- orthorhombic BaCuPu₂N₄ [Cmcm]: r2SCAN Ba 5d PDOS at E_F (states/eV/Ba atom) 0.039, Cu 3d PDOS at E_F (states/eV/Cu atom) 0.038, Pu 6d PDOS at E_F (states/eV/Pu atom) 0.028, Pu 5f PDOS at E_F (states/eV/Pu atom) 0.54, N 2p PDOS at E_F (states/eV/N atom) 0.054
- orthorhombic Rb₂AuVS₄ [Fddd]: r²SCAN+rVV10 V NQCC (absolute value) 0.242 MHz, V NQR frequency ν_NQR (highest line) 0.050 MHz, electric field gradient V_zz at S 7.46 ×10²¹ V/m², S-site field-gradient asymmetry parameter 0.69, S NQCC (absolute value) 12.5 MHz, S NQR frequency ν_NQR (highest line) 6.73 MHz
- orthorhombic manganese ditelluride [Pnnm]: r2SCAN average net Bader charge per Mn atom 0.98 e, average net Bader charge per Te atom -0.49 e
- tetragonal SrNiAuP [P4/nmm]: r2SCAN DOS at E_F 0.49 per eV per atom